First-principles data

Crystal & Space group & Case & Theory & Remark & Result \\
\hline
the aqueous cleavage of the Ge-N bond of GeF3-NH2 (a cluster model of the oxidised surface of a nitride of Ge) by HF with H3O⁺ & - & 3 further explicit waters, etchant at 1 mol/L, its parts already together, associative path & ωB97M-V/SMD//B3LYP-D4 & this method missed its lab check & electronic energy change on forming the reactant complex from the isolated reactants -33.4 kJ mol⁻¹; electronic energy ΔE of transition state 1 (hydrogen transfer and Ge–F bond formation) referenced to the free reactants -28.7 kJ mol⁻¹; electronic energy change from the separated reactants to the first intermediate (adduct) -83.3 kJ mol⁻¹; electronic energy of the second transition state (hydrogen transfer) with respect to the isolated reactants -79.0 kJ mol⁻¹; electronic energy of the adduct intermediate IM2 with respect to the separated reactants -126.0 kJ mol⁻¹; relative electronic energy of TS3 (Ge-O bond formation with one H transfer) vs. separated reactants -116.2 kJ mol⁻¹ \\
rutile TiO2 & - & substitutional Tc impurity at the Ti site, net spin 2 μB at charge +1 and 3 μB at charge 0 & DD-r2SCAN & depends on the cell's size; such values missed their lab check & PL band width W(0 K) for electron capture by the +1 state 0.47 eV \\
amorphous In-Ga oxide (In:Ga = 3:1) & - & O atom (bonded to 3 In and 1 Ga at 1.85 to 2.64 Å), defect-free, quenched sample 6 & r2SCAN with semicore states & such values missed their lab check; a learned potential made the glass & ¹⁷O QCC (C_Q) 2.99 MHz \\
a 3-atom Pt cluster on bare RuAl(110) & - & lowest flat-lying form & PBEsol & - & minimum Pt-Pt interatomic distance in the cluster 2.60 Å; d_min to surface Al 2.41 Å; cluster net charge from Bader analysis -2.60 e; Hirshfeld-partitioned net spin moment on the supported cluster 0.0 μ_B; cluster/support interaction energy with the isolated cluster kept at its adsorbed geometry (positive for attraction) 12.38 eV \\
zinc-blende GaP & F-43m & Cd on Ga's site next to Zn on Ga's site, charge -1, spin 1/2, about Cs symmetry, nucleus: P with 2 Ga at 2.31 Å, 1 Zn at 2.36 Å and 1 Cd at 2.55 Å, with the most spin & PBEsol on HSE06 geometries & - & net unpaired spin inside the atomic Voronoi polyhedron 0.196 electrons \\
perovskite CaTiO3 with 1 La for Ca and 1 Na for Ca in 8 formula units & - & lowest arrangement found, stress-free, space group Pm, pseudocubic axes a ≤ b ≤ c & r2SCAN+rVV10 & not checked against measurements & lattice parameter along the a axis 3.818 Å; lattice parameter b 3.821 Å; unit cell parameter c 3.831 Å; volume per formula unit 55.88 Å^3 \\
bare Ru(0001) slab & - & C atom (bonded to 3 H and N; one of 4 alike) of intact adsorbed W(NtBu)2(NMe2)2, coverage 0.63 per nm² & r2SCAN ΔSCF on r2SCAN+rVV10 geometries & its lab check passed, but had no case like this; partly dissociated, with a bond stretched by over 18%; at best metastable, as a reacted form is lower & EB(C 1s) (EF = 0, calibrated to one experimental line) 285.27 eV \\
wurtzite AlN & No. 186 & complex of a substitutional Zr impurity at the Al site and a substitutional Zr impurity at the Al site, in its lowest form at each charge & r2SCAN & not checked against measurements & min eig(Pij), elastic dipole tensor, q = +1, EF − E_VBM = 0 (positive for expansion) 21.2 eV; intermediate principal value of the elastic dipole tensor (positive = expansive) for charge state +1, Fermi level at the VBM 25.3 eV; largest principal elastic dipole component, q = +1, Fermi level referenced to and set at the VBM (positive sign for lattice dilation) 26.8 eV \\
amorphous SiO2 with 4.1 Si-CH3 per nm² & - & one impact of a neutral 25 eV Kr atom, incident along the normal, on a line that passes 0.98 Å from H 1.2 Å above the top and 1.54 Å from H 1.4 Å above the top, slab at 0 K, depths below the host's highest atom, negative above it & r2SCAN molecular dynamics & the total energy wasn't well conserved; one trajectory, not a mean; a learned potential made the glass & kinetic energy of the projectile at t = 1.3 fs 25.00 eV; kinetic energy of the projectile at t = 10.3 fs 24.70 eV; kinetic energy of the projectile at t = 19.3 fs 23.02 eV; kinetic energy of the projectile at t = 28.3 fs 19.30 eV; kinetic energy of the projectile at t = 35.8 fs 15.80 eV; kinetic energy of the projectile at t = 38.8 fs 14.48 eV \\
amorphous In-Zn oxide (In:Zn = 5:1) & - & O atom (bonded to 2 In and 1 Zn; 3.77 Å from the defect) at interstitial H (charge +1; as a hydroxyl; nearest metals Zn at 2.3 Å, In at 2.4 Å, In at 2.4 Å, In at 2.6 Å and In at 3.7 Å) & r2SCAN & such values missed their lab check; a learned potential made the glass; the sign means little, as η is near 1 & ¹⁷O QCC (C_Q) -3.91 MHz; EFG tensor asymmetry 0.90 \\
CH4* ⟶ CH3* + H* on a 5.2 nm⁻² CH3-precovered, Si-terminated NiSi2(111) surface & - & 1.15 nm² cell & optB88-vdW//rev-vdW-DF2 & not checked against measurements & surface reaction energy ΔE, each adsorbate in its own cell -0.07 eV \\
lone P ad-atom on Fe(100) & - & - & RPBE & the same calculation in r2SCAN+rVV10 missed its lab check on barriers & Ea for hopping along the fast-diffusion direction 1.161 eV \\
RhCl(CO)2 on Al/Rh-terminated RhAl(110) with 5.9 preadsorbed CH3 per nm² & - & 1.01 nm² cell & RPBE//rev-vdW-DF2 & the same calculation in rev-vdW-DF2 missed its lab check on clean surfaces; it may split as it lands & adsorption energy (negative values indicate binding) -0.69 eV \\
Hf at the Cu/SiO2 coincidence phase boundary, (111) plane of Cu against the O-terminated (0001) plane of α-quartz SiO2 & - & one solute atom per 0.66 nm², matched at 4:1 surface cells, rotated by 0°, SiO2 strained by 2.8% and 2.8% & PBEsol & not checked against measurements; an idealized interface, with no sites tried inside the SiO2; may depend strongly on the coverage & segregation energy at the preferred site with respect to the substitutional position in bulk Cu (negative = exothermic) -4.09 eV \\
amorphous oxide with a metal composition of In:Ga:Zn = 1:4:1 & - & O atom (bonded to 1 In, 1 Ga and 1 Zn; 3.01 Å from the defect) at interstitial H (charge -1; as H on metal; nearest metals Zn at 1.7 Å, In at 1.8 Å, Ga at 2.8 Å, Ga at 2.9 Å and Ga at 3.4 Å) & LAK on r2SCAN geometries & such values missed their lab check; a learned potential made the glass; usually not the lowest form at this charge & ¹⁷O QCC (C_Q) 4.40 MHz \\
ZrSi2 & No. 63 & vacancy-mediated migration of Os, on Zr's site, paired with a vacancy of Zr, axes c < a < b & PBEsol on r2SCAN geometries & not checked against measurements; an upper bound; activation energies built on it missed their lab check & migration energy in the (010) plane 3.52 eV; highest saddle-point energy for solute jumps, relative to the most stable solute–vacancy pair 2.20 eV \\